Computed values

Within HSE, the intermetallic Pd₈Au(100) surface (I4/mmm) (slab thickness = 12.4 Å) (remark: doubtful) is found to have a density of states within about 0.2 eV of the Fermi level of 1.182 states/eV per atom.

Within HSE, C_As (site 5 of 8) in indium gallium aluminum arsenide In₂Ga₃Al₃As₈ (R3m) (x_C = 12.5%) is found to have a computed gap between filled and empty levels of 0.000 eV.

Within r²SCAN, Li_Pd (site 2 of 3) in intermetallic Fe₆CoPd₃Ni₂ (P4mm) (x_Li = 16.7%) is found to have a density of states within about 0.4 eV of the Fermi level of 0.675 states/eV per atom, a spin polarisation near the Fermi level of -62.41 %, a net spin moment of the cell of 44.55 μB and a largest spin moment on one atom of 3.194 μB.

the CuTeSe(001) surface (P2₁3) (slab thickness = 9.4 Å) was studied in r²SCAN, where its work function equals 5.17 eV.